First-principles data

With r²SCAN+rVV10 with HSE06 band edges, we obtain for the ZrPtGe(100)/Sr3Ti2O7(001) interface (remark: this method failed a lab check: a barrier's change between two metals on one substrate) an electron barrier of 0.00 eV and a hole barrier of 3.45 eV.
Calculations on P63/mmc Hf(0001) on C2/c Nb2O5(100) with r²SCAN+rVV10 with HSE06 band edges (remark: this method failed a lab check: a barrier's change between two metals on one substrate) yield an electron barrier of 0.54 eV and a hole barrier of 3.57 eV.
Calculations on a Sn(100)/LiNbO3(11−20) stack with r²SCAN+rVV10 with HSE06 band edges yield an electron barrier of 0.61 eV.
With r²SCAN+rVV10 with HSE06 band edges, we obtain for the PrHg(110)/Y2SiO5(20-1) interface (remark: this method failed a lab check: a barrier's change between two metals on one substrate; 4f levels left out) an electron barrier of 1.62 eV and a hole barrier of 4.94 eV.
Calculations on the a-BaMgO2/GaN heterojunction with r²SCAN with hybrid band edges (remark: a learned potential made the glass; this method failed a lab check: barrier for electrons) yield an electron barrier of 1.341 eV.
With r²SCAN+rVV10 with HSE06 band edges, we obtain for a Cu(001)/Sb2O3(100) stack an electron barrier of 1.10 eV.
With r²SCAN with HSE06 band edges, we obtain for VPt on GaP(001) (remark: this method failed its lab check) an electron barrier of 1.09 eV and a hole barrier of 1.14 eV.
With r²SCAN+rVV10 with HSE06 band edges, we obtain for a TiN(001)/ZnTiO3(0001) stack an electron barrier of 0.87 eV.
Calculations on the Y2Au–F-terminated diamond(001) interface with r²SCAN with HSE06 band edges (remark: this method failed its lab check) yield an electron barrier of 0.58 eV and a hole barrier of 4.72 eV.
With r²SCAN with HSE06 band edges, we obtain for the Mg–Cd2SeTe(001) interface (remark: this method failed a lab check: a barrier's change between two contacts on one III–V crystal; this method failed a lab check: a barrier's change between two nitrides or other such compounds on Si or Ge) an electron barrier of -0.35 eV and a hole barrier of 1.45 eV.
Calculations on the VRh3–AlGaAs2(110) interface with r²SCAN with HSE06 band edges (remark: this method failed its lab check) yield an electron barrier of 0.78 eV and a hole barrier of 0.96 eV.
With r²SCAN with HSE06 band edges, we obtain for the HfGe2–BeTe(110) interface (remark: this method failed a lab check: a barrier's change between two contacts on one III–V crystal; this method failed a lab check: a barrier's change between two nitrides or other such compounds on Si or Ge) an electron barrier of 1.69 eV and a hole barrier of 0.72 eV.
With r²SCAN+rVV10 with HSE06 band edges, we obtain for C2/c Cu6Sn5(100) on Fm-3m NaBr(110) (remark: this method failed a lab check: a barrier's change between two metals on one substrate) an electron barrier of 1.94 eV and a hole barrier of 3.39 eV.
Calculations on the ZrB2–6H-SiC(000-1) interface with r²SCAN with HSE06 band edges (remark: this method failed its lab check) yield an electron barrier of 0.33 eV and a hole barrier of 2.58 eV.
With r²SCAN with HSE06 band edges, we obtain for the InP3–GaAs(110) interface (remark: this method failed its lab check) an electron barrier of 0.59 eV and a hole barrier of 0.64 eV.
With r²SCAN with HSE06 band edges, we obtain for LaSi on 3C-SiC(001) (remark: this method failed its lab check) an electron barrier of 0.37 eV and a hole barrier of 1.85 eV.
With r²SCAN with hybrid band edges, we obtain for the a-LaYO3/1L-WS2 heterojunction (remark: a learned potential made the glass; this method failed its lab check) an electron barrier of 3.255 eV and a hole barrier of 0.04 eV.
Calculations on carbon replacing silicon at the interface between NiSi(010) and Si(001) (incorporated dose: 1.69x10^14 at/cm2) with r2SCAN (remark: another sort of site lies lower; an idealized interface; this method failed its lab check) yield an electron barrier of 0.52 eV and a hole barrier of 0.26 eV.
Calculations on a Pt3Sn(111)/diamond-type C(001) stack with r²SCAN+rVV10 with HSE06 band edges yield an electron barrier of 4.53 eV.
Calculations on the NbH2–GaN(10-10) interface with r²SCAN with HSE06 band edges (remark: this method failed its lab check) yield an electron barrier of 0.18 eV and a hole barrier of 2.97 eV.
With r²SCAN+rVV10 with HSE06 band edges, we obtain for the HfMo2(111)/CaGe2O5(010) interface (remark: this method failed a lab check: a barrier's change between two metals on one substrate) an electron barrier of 0.26 eV and a hole barrier of 4.41 eV.
Calculations on the Ni3P(100)/ScN(100) interface with r²SCAN+rVV10 with HSE06 band edges (remark: this method failed a lab check: a barrier's change between two metals on one substrate) yield an electron barrier of 0.16 eV and a hole barrier of 0.76 eV.
Calculations on 1L-MoS2/HfSiS with r²SCAN+rVV10 with HSE06 band edges (remark: this method failed a lab check: a barrier's change between two contacts, against spectra) yield an electron barrier of 0.677 eV and a hole barrier of 1.401 eV.
Calculations on Hf-for-Ga substitution at the Au/β-Ga2O3 interface, Au(001) on β-Ga2O3(100) (incorporated dose: 2.83x10^14 at/cm2) with HSE06 (remark: a lone dopant may differ; an idealized interface; the same calculation in r2SCAN failed its lab check on Si and Ge) yield an electron barrier of 0.15 eV and a hole barrier of 4.03 eV.
Calculations on the TiIr–Si(111) interface with r²SCAN with HSE06 band edges (remark: this method failed its lab check) yield an electron barrier of 0.19 eV and a hole barrier of 0.93 eV.
Calculations on the HfIr3(100)/BaTe3(001) interface with r²SCAN+rVV10 with HSE06 band edges (remark: this method failed a lab check: a barrier's change between two metals on one substrate) yield an electron barrier of 0.35 eV and a hole barrier of 1.03 eV.
With r²SCAN with HSE06 band edges, we obtain for the Ti2Ga3–InGaAs2(001) interface (remark: this method failed its lab check) an electron barrier of -0.09 eV and a hole barrier of 0.61 eV.
With r²SCAN+rVV10 with HSE06 band edges, we obtain for 1L-α-In2Se3 (tetrahedral In down)/Td-MoTe2 (remark: this method failed a lab check: a barrier's change between two contacts, against spectra) an electron barrier of 0.76 eV and a hole barrier of 0.778 eV.
Calculations on the Sc3Si5–Si(001) interface, with segregated Bi with r²SCAN with HSE06 band edges (remark: this method failed its lab check) yield an electron barrier of 0.08 eV and a hole barrier of 1.04 eV.
With r²SCAN+rVV10 with HSE06 band edges, we obtain for a Cr(110)/Ti-terminated PbTiO3(100) stack an electron barrier of 0.16 eV.
With r²SCAN with HSE06 band edges, we obtain for the PtSn4–6H-SiC(000-1) interface (remark: this method failed its lab check) an electron barrier of 2.17 eV and a hole barrier of 0.73 eV.
With r²SCAN with HSE06 band edges, we obtain for the Mo–GaSb(001) interface (remark: this method failed a lab check: a barrier's change between two contacts on one III–V crystal; this method failed a lab check: a barrier's change between two nitrides or other such compounds on Si or Ge) an electron barrier of 0.45 eV and a hole barrier of 0.09 eV.